Computed values

## Al₄InCd₃Sc₄Ag₄ (space group Immm, #71)
PET-MAD-S 1.6 (machine-learned potential) results
polycrystalline shear wave velocity: 2.313 km/s
Θ_D (elastic): 287.1 K